DFT results

## wurtzite AlN with Sr on 12.5% of the cation sites and Si on 12.5% of the cation sites, stress-free, one quasi-random Al36Sr6Si6N48 cell, lowest unconstrained path found for polarization reversal in 48 formula units
LDA results
remark: not checked against measurements
switching barrier E$_b$: 61.3 meV per formula unit